crystal; symmetry; method; result
Cu3FeRh4O9 (copper iron rhodium oxide); P-6m2; r²SCAN+U; "gain of the lowest order found, collinear or not, over the try's own 25.0 meV per magnetic atom; gain of a non-collinear order with the crystal held 25.1 meV per magnetic atom; angle between the nearest spins that lie on no one line 120 °; gain of a non-collinear order over the lowest collinear one 21.5 meV per magnetic atom; gain of a non-coplanar order over the lowest flat or collinear one 0.0 meV per magnetic atom; magnetisation with spins free to turn 0.00 T"
Ca5V3O13 (calcium vanadium oxide); P63/m; r2SCAN meta-GGA; "gain of the lowest order found, collinear or not, over the try's own 0.0 meV per magnetic atom; gain of a non-collinear order with the crystal held 0.0 meV per magnetic atom; gain of a non-collinear order over the lowest collinear one 0.0 meV per magnetic atom; gain of a non-coplanar order over the lowest flat or collinear one 0.0 meV per magnetic atom; lead of the lowest order, collinear or not, over parallel spins 12 meV per magnetic atom; magnetisation with spins free to turn 0.00 T"
FeMoO3 (iron molybdenum oxide); R-3; r²SCAN+U; "gain of the lowest order found, collinear or not, over the try's own 0.0 meV per magnetic atom; gain of a non-collinear order with the crystal held 0.0 meV per magnetic atom; gain of a non-collinear order over the lowest collinear one 0.0 meV per magnetic atom; gain of a non-coplanar order over the lowest flat or collinear one 0.0 meV per magnetic atom; lead of the lowest order, collinear or not, over parallel spins 289 meV per magnetic atom; magnetisation with spins free to turn 0.00 T"
NbAl2MnLi3O7; R3m; r²SCAN+U; "gain of the lowest order found, collinear or not, over the try's own 36.5 meV per magnetic atom; gain of a non-collinear order with the crystal held 55.2 meV per magnetic atom; angle between the nearest spins that lie on no one line 120 °; gain of a non-collinear order over the lowest collinear one 36.5 meV per magnetic atom; gain of a non-coplanar order over the lowest flat or collinear one 0.0 meV per magnetic atom; lead of the lowest order, collinear or not, over parallel spins 422 meV per magnetic atom"
TlFeO2 (thallium iron oxide); P21; r²SCAN+rVV10; "gain of the lowest order found, collinear or not, over the try's own 23.5 meV per magnetic atom; gain of a non-collinear order with the crystal held 16.4 meV per magnetic atom; angle between the nearest spins that lie on no one line 134 °; gain of a non-collinear order over the lowest collinear one 23.5 meV per magnetic atom; gain of a non-coplanar order over the lowest flat or collinear one 0.0 meV per magnetic atom; lead of the lowest order, collinear or not, over parallel spins 413 meV per magnetic atom"
AlFeMn4Li2O8; Cc; r²SCAN+U; "gain of the lowest order found, collinear or not, over the try's own 10.0 meV per magnetic atom; gain of a non-collinear order with the crystal held 9.8 meV per magnetic atom; angle between the nearest spins that lie on no one line 114 °; gain of a non-collinear order over the lowest collinear one 10.0 meV per magnetic atom; gain of a non-coplanar order over the lowest flat or collinear one 0.9 meV per magnetic atom; lead of the lowest order, collinear or not, over parallel spins 149 meV per magnetic atom"
Nb2V4O9; P3c1; r2SCAN meta-GGA; "gain of the lowest order found, collinear or not, over the try's own 0.0 meV per magnetic atom; gain of a non-collinear order with the crystal held 0.0 meV per magnetic atom; gain of a non-collinear order over the lowest collinear one 0.0 meV per magnetic atom; gain of a non-coplanar order over the lowest flat or collinear one 0.0 meV per magnetic atom; lead of the lowest order, collinear or not, over parallel spins 234 meV per magnetic atom; magnetisation with spins free to turn 0.00 T"
FeKH4P4O14; P-1; r²SCAN+U+rVV10; "gain of the lowest order found, collinear or not, over the try's own 0.0 meV per magnetic atom; gain of a non-collinear order with the crystal held 0.0 meV per magnetic atom; gain of a non-collinear order over the lowest collinear one 0.0 meV per magnetic atom; gain of a non-coplanar order over the lowest flat or collinear one 0.0 meV per magnetic atom; lead of the lowest order, collinear or not, over parallel spins 2 meV per magnetic atom; magnetisation with spins free to turn 0.00 T"
LaTaReO6 (lanthanum tantalum rhenium oxide); P-4n2; r2SCAN meta-GGA; "gain of the lowest order found, collinear or not, over the try's own 2.7 meV per magnetic atom; gain of a non-collinear order with the crystal held 1.8 meV per magnetic atom; angle between the nearest spins that lie on no one line 150 °; gain of a non-collinear order over the lowest collinear one 2.7 meV per magnetic atom; gain of a non-coplanar order over the lowest flat or collinear one 0.0 meV per magnetic atom; lead of the lowest order, collinear or not, over parallel spins 226 meV per magnetic atom"
Rh2Ga2FeCu3O9; P-6m2; r²SCAN+U+rVV10; "gain of the lowest order found, collinear or not, over the try's own 22.9 meV per magnetic atom; gain of a non-collinear order with the crystal held 27.6 meV per magnetic atom; angle between the nearest spins that lie on no one line 120 °; gain of a non-collinear order over the lowest collinear one 22.9 meV per magnetic atom; gain of a non-coplanar order over the lowest flat or collinear one 0.0 meV per magnetic atom; magnetisation with spins free to turn 0.00 T"
ZnWO3 (zinc tungsten oxide); C2/m; r²SCAN+U; "gain of the lowest order found, collinear or not, over the try's own 0.0 meV per magnetic atom; gain of a non-collinear order with the crystal held 0.0 meV per magnetic atom; gain of a non-collinear order over the lowest collinear one 0.0 meV per magnetic atom; gain of a non-coplanar order over the lowest flat or collinear one 0.0 meV per magnetic atom; lead of the lowest order, collinear or not, over parallel spins 128 meV per magnetic atom; magnetisation with spins free to turn 0.00 T"
TiV2O4; Ama2; r²SCAN+U; "gain of the lowest order found, collinear or not, over the try's own 0.0 meV per magnetic atom; gain of a non-collinear order with the crystal held 2.5 meV per magnetic atom; gain of a non-collinear order over the lowest collinear one 0.0 meV per magnetic atom; gain of a non-coplanar order over the lowest flat or collinear one 0.0 meV per magnetic atom; lead of the lowest order, collinear or not, over parallel spins 206 meV per magnetic atom; magnetisation with spins free to turn 0.00 T"
Mn9Li2GeO12; P3m1; r²SCAN+U; "gain of the lowest order found, collinear or not, over the try's own 13.6 meV per magnetic atom; gain of a non-collinear order with the crystal held 17.3 meV per magnetic atom; angle between the nearest spins that lie on no one line 120 °; gain of a non-collinear order over the lowest collinear one 13.2 meV per magnetic atom; gain of a non-coplanar order over the lowest flat or collinear one 0.0 meV per magnetic atom; lead of the lowest order, collinear or not, over parallel spins 157 meV per magnetic atom"
Cu3SiO4; I-42m; r²SCAN+U; "gain of the lowest order found, collinear or not, over the try's own 0.0 meV per magnetic atom; gain of a non-collinear order with the crystal held 0.0 meV per magnetic atom; gain of a non-collinear order over the lowest collinear one 0.0 meV per magnetic atom; gain of a non-coplanar order over the lowest flat or collinear one 0.0 meV per magnetic atom; lead of the lowest order, collinear or not, over parallel spins 4 meV per magnetic atom; magnetisation with spins free to turn 0.00 T"
Fe3AsO6; R3; r²SCAN+U; "gain of the lowest order found, collinear or not, over the try's own 21.7 meV per magnetic atom; gain of a non-collinear order with the crystal held 23.7 meV per magnetic atom; angle between the nearest spins that lie on no one line 120 °; gain of a non-collinear order over the lowest collinear one 20.1 meV per magnetic atom; gain of a non-coplanar order over the lowest flat or collinear one 0.0 meV per magnetic atom; lead of the lowest order, collinear or not, over parallel spins 212 meV per magnetic atom"
Fe3SbO6; P-3; r²SCAN+U+rVV10; "gain of the lowest order found, collinear or not, over the try's own 12.3 meV per magnetic atom; gain of a non-collinear order with the crystal held 10.6 meV per magnetic atom; angle between the nearest spins that lie on no one line 120 °; gain of a non-collinear order over the lowest collinear one 12.3 meV per magnetic atom; gain of a non-coplanar order over the lowest flat or collinear one 0.0 meV per magnetic atom; lead of the lowest order, collinear or not, over parallel spins 150 meV per magnetic atom"
Fe6CdAg4Cs2F26; Cm; r2SCAN meta-GGA; "gain of the lowest order found, collinear or not, over the try's own 2.5 meV per magnetic atom; gain of a non-collinear order with the crystal held 2.3 meV per magnetic atom; angle between the nearest spins that lie on no one line 156 °; gain of a non-collinear order over the lowest collinear one 2.5 meV per magnetic atom; gain of a non-coplanar order over the lowest flat or collinear one 0.0 meV per magnetic atom; lead of the lowest order, collinear or not, over parallel spins 79 meV per magnetic atom"
Rh5AlFeCu5O13; P3m1; r²SCAN+U; "gain of the lowest order found, collinear or not, over the try's own 0.0 meV per magnetic atom; gain of a non-collinear order with the crystal held 0.0 meV per magnetic atom; gain of a non-collinear order over the lowest collinear one 0.0 meV per magnetic atom; lead of the lowest order, collinear or not, over parallel spins 2 meV per magnetic atom"
MnIn2AlO6 (manganese indium aluminum oxide); P-6m2; r2SCAN meta-GGA; "gain of the lowest order found, collinear or not, over the try's own 11.8 meV per magnetic atom; gain of a non-collinear order with the crystal held 12.1 meV per magnetic atom; angle between the nearest spins that lie on no one line 120 °; gain of a non-collinear order over the lowest collinear one 11.8 meV per magnetic atom; gain of a non-coplanar order over the lowest flat or collinear one 0.0 meV per magnetic atom; magnetisation with spins free to turn 0.00 T"
CuMnRh2O5 (copper manganese rhodium oxide); P-6m2; r²SCAN+U; "gain of the lowest order found, collinear or not, over the try's own 26.1 meV per magnetic atom; gain of a non-collinear order with the crystal held 19.3 meV per magnetic atom; angle between the nearest spins that lie on no one line 120 °; gain of a non-collinear order over the lowest collinear one 18.6 meV per magnetic atom; gain of a non-coplanar order over the lowest flat or collinear one 0.0 meV per magnetic atom; magnetisation with spins free to turn 0.00 T"
CuMoO2 (copper molybdenum oxide); R-3m; r²SCAN+U; "gain of the lowest order found, collinear or not, over the try's own 0.0 meV per magnetic atom; gain of a non-collinear order with the crystal held 5.1 meV per magnetic atom; gain of a non-collinear order over the lowest collinear one 0.0 meV per magnetic atom; gain of a non-coplanar order over the lowest flat or collinear one 0.0 meV per magnetic atom; lead of the lowest order, collinear or not, over parallel spins 38 meV per magnetic atom; magnetisation with spins free to turn 0.00 T"
TiGaIn3Fe6MnO18; Pc; r²SCAN+U; "gain of the lowest order found, collinear or not, over the try's own 6.6 meV per magnetic atom; gain of a non-collinear order with the crystal held 7.8 meV per magnetic atom; angle between the nearest spins that lie on no one line 174 °; gain of a non-collinear order over the lowest collinear one 6.6 meV per magnetic atom; gain of a non-coplanar order over the lowest flat or collinear one 0.0 meV per magnetic atom; lead of the lowest order, collinear or not, over parallel spins 170 meV per magnetic atom"
Cu3V2O8 (copper vanadium oxide); R-3m; r²SCAN+U; "gain of the lowest order found, collinear or not, over the try's own 0.5 meV per magnetic atom; gain of a non-collinear order with the crystal held 0.7 meV per magnetic atom; angle between the nearest spins that lie on no one line 120 °; gain of a non-collinear order over the lowest collinear one 0.5 meV per magnetic atom; gain of a non-coplanar order over the lowest flat or collinear one 0.0 meV per magnetic atom; lead of the lowest order, collinear or not, over parallel spins 10 meV per magnetic atom"
Mn3Li8Ge4O15; Cm; r²SCAN+U; "gain of the lowest order found, collinear or not, over the try's own 17.6 meV per magnetic atom; gain of a non-collinear order with the crystal held 15.4 meV per magnetic atom; angle between the nearest spins that lie on no one line 122 °; gain of a non-collinear order over the lowest collinear one 17.6 meV per magnetic atom; gain of a non-coplanar order over the lowest flat or collinear one 0.0 meV per magnetic atom; lead of the lowest order, collinear or not, over parallel spins 178 meV per magnetic atom"